Within HSE06 on r2SCAN geometries, the 90 O atoms in amorphous mixed oxide of indium, gallium and zinc in the atomic proportions 5:1:6 (defect-free quenched configuration #2) (remark: such values missed their lab check; a learned potential made the glass) is found to have a site-averaged absolute value of C_Q for ¹⁷O (all O sites) of 2.79 MHz, a magnitude of the ¹⁷O quadrupole coupling constant C_Q averaged over the 21 atoms with 3 metal nearest neighbors of 3.92 MHz and a magnitude of the ¹⁷O quadrupole coupling constant C_Q averaged over the 69 atoms with 4 metal nearest neighbors of 2.45 MHz.

The 96 O atoms in amorphous mixed oxide of indium, gallium and zinc in the atomic proportions 4:2:3 (defect-free quenched configuration #1) was studied in r2SCAN with semicore states (remark: such values missed their lab check; a learned potential made the glass), where its site-averaged absolute value of C_Q for ¹⁷O (all O sites) equals 3.32 MHz, its magnitude of the ¹⁷O quadrupole coupling constant C_Q averaged over the 37 atoms with 3 metal nearest neighbors equals 4.67 MHz and its magnitude of the ¹⁷O quadrupole coupling constant C_Q averaged over the 59 atoms with 4 metal nearest neighbors equals 2.47 MHz.

Within r2SCAN meta-GGA, the 96 O atoms in InGaZnO$_{4}$ (amorphous, quench rate = 270 K/ps) (defect-free quenched configuration #4) (remark: such values missed their lab check; a learned potential made the glass) is found to have a site-averaged absolute value of C_Q for ¹⁷O (all O sites) of 3.50 MHz, a magnitude of the ¹⁷O quadrupole coupling constant C_Q averaged over the 40 atoms with 3 metal nearest neighbors of 4.82 MHz and a magnitude of the ¹⁷O quadrupole coupling constant C_Q averaged over the 55 atoms with 4 metal nearest neighbors of 2.56 MHz.

The 90 O atoms in amorphous mixed oxide of indium, gallium and zinc in the atomic proportions 1:1:2 (defect-free quenched configuration #5) was studied in r2SCAN with semicore states (remark: such values missed their lab check; a learned potential made the glass), where its site-averaged absolute value of C_Q for ¹⁷O (all O sites) equals 3.67 MHz, its magnitude of the ¹⁷O quadrupole coupling constant C_Q averaged over the 42 atoms with 3 metal nearest neighbors equals 4.86 MHz and its magnitude of the ¹⁷O quadrupole coupling constant C_Q averaged over the 48 atoms with 4 metal nearest neighbors equals 2.62 MHz.

The 102 O atoms in amorphous mixed oxide of indium, gallium and zinc in the atomic proportions 3:2:1 (defect-free quenched configuration #2) was studied in LAK on r2SCAN geometries (remark: such values missed their lab check; a learned potential made the glass), where its site-averaged absolute value of C_Q for ¹⁷O (all O sites) equals 3.55 MHz, its magnitude of the ¹⁷O quadrupole coupling constant C_Q averaged over the 55 atoms with 3 metal nearest neighbors equals 4.50 MHz and its magnitude of the ¹⁷O quadrupole coupling constant C_Q averaged over the 46 atoms with 4 metal nearest neighbors equals 2.47 MHz.

The 81 O atoms in amorphous In-Zn-O with In:Zn = 1:3 (defect-free quenched configuration #3) was studied in r2SCAN with semicore states (remark: such values missed their lab check; a learned potential made the glass), where its site-averaged absolute value of C_Q for ¹⁷O (all O sites) equals 2.33 MHz, its magnitude of the ¹⁷O quadrupole coupling constant C_Q averaged over the 4 atoms with 3 metal nearest neighbors equals 3.68 MHz, its magnitude of the ¹⁷O quadrupole coupling constant C_Q averaged over the 74 atoms with 4 metal nearest neighbors equals 2.25 MHz and its magnitude of the ¹⁷O quadrupole coupling constant C_Q averaged over the 3 atoms with 5 metal nearest neighbors equals 2.34 MHz.

The 98 O atoms in amorphous mixed oxide of indium, gallium and zinc in the atomic proportions 2:2:1 (defect-free quenched configuration #1) was studied in r2SCAN with semicore states (remark: such values missed their lab check; a learned potential made the glass), where its site-averaged absolute value of C_Q for ¹⁷O (all O sites) equals 4.10 MHz, its magnitude of the ¹⁷O quadrupole coupling constant C_Q averaged over the 60 atoms with 3 metal nearest neighbors equals 5.01 MHz and its magnitude of the ¹⁷O quadrupole coupling constant C_Q averaged over the 38 atoms with 4 metal nearest neighbors equals 2.66 MHz.

Within r2SCAN with semicore states, the 102 O atoms in amorphous mixed oxide of indium, gallium and zinc in the atomic proportions 4:1:1 (defect-free quenched configuration #4) (remark: such values missed their lab check; a learned potential made the glass) is found to have a site-averaged absolute value of C_Q for ¹⁷O (all O sites) of 2.97 MHz, a magnitude of the ¹⁷O quadrupole coupling constant C_Q averaged over the 25 atoms with 3 metal nearest neighbors of 4.49 MHz and a magnitude of the ¹⁷O quadrupole coupling constant C_Q averaged over the 77 atoms with 4 metal nearest neighbors of 2.48 MHz.

The 98 O atoms in amorphous In-Ga-Zn oxide (In:Ga:Zn = 3:1:1) (defect-free, quenched sample 3) was studied in r2SCAN meta-GGA (remark: such values missed their lab check; a learned potential made the glass), where its site-averaged absolute value of C_Q for ¹⁷O (all O sites) equals 3.48 MHz, its magnitude of the ¹⁷O quadrupole coupling constant C_Q averaged over the 43 atoms with 3 metal nearest neighbors equals 4.54 MHz and its magnitude of the ¹⁷O quadrupole coupling constant C_Q averaged over the 53 atoms with 4 metal nearest neighbors equals 2.60 MHz.

Within r2SCAN with semicore states, the 96 O atoms in amorphous Ga-Zn-O with Ga:Zn = 2:1 (defect-free quenched configuration #1) (remark: such values missed their lab check; a learned potential made the glass) is found to have a site-averaged absolute value of C_Q for ¹⁷O (all O sites) of 4.77 MHz, a magnitude of the ¹⁷O quadrupole coupling constant C_Q averaged over the 78 atoms with 3 metal nearest neighbors of 5.15 MHz and a magnitude of the ¹⁷O quadrupole coupling constant C_Q averaged over the 17 atoms with 4 metal nearest neighbors of 3.04 MHz.

Within LAK on r2SCAN geometries, the 91 O atoms in amorphous mixed oxide of indium, gallium and zinc in the atomic proportions 2:1:2 (defect-free quenched configuration #4) (remark: such values missed their lab check; a learned potential made the glass) is found to have a site-averaged absolute value of C_Q for ¹⁷O (all O sites) of 3.16 MHz, a magnitude of the ¹⁷O quadrupole coupling constant C_Q averaged over the 33 atoms with 3 metal nearest neighbors of 4.38 MHz and a magnitude of the ¹⁷O quadrupole coupling constant C_Q averaged over the 57 atoms with 4 metal nearest neighbors of 2.48 MHz.

Within r2SCAN meta-GGA, the 102 O atoms in amorphous mixed oxide of indium, gallium and zinc in the atomic proportions 2:3:1 (defect-free quenched configuration #1) (remark: such values missed their lab check; a learned potential made the glass) is found to have a site-averaged absolute value of C_Q for ¹⁷O (all O sites) of 4.24 MHz, a magnitude of the ¹⁷O quadrupole coupling constant C_Q averaged over the 66 atoms with 3 metal nearest neighbors of 4.95 MHz and a magnitude of the ¹⁷O quadrupole coupling constant C_Q averaged over the 35 atoms with 4 metal nearest neighbors of 2.88 MHz.